Simulation summary

MgZnO2 (Pmc21) with Ga on 6.25% of the Mg sites (1.3×10²¹ cm⁻³), ordered alloy, periodic array of neutral dopants, at the undoped r2SCAN lattice, site symmetry m; r2SCAN meta-GGA (remark: not checked against measurements); average bond length around Ga 1.881 Å; minimum nearest-neighbor bond length d_min of Ga 1.877 Å; maximum nearest-neighbor (NN) distance d_max of Ga 1.886 Å; displacement of the Ga atom from its ideal lattice site 0.02 Å; mean bond distance between the atom to be replaced and its first neighbours in the perfect host crystal 1.964 Å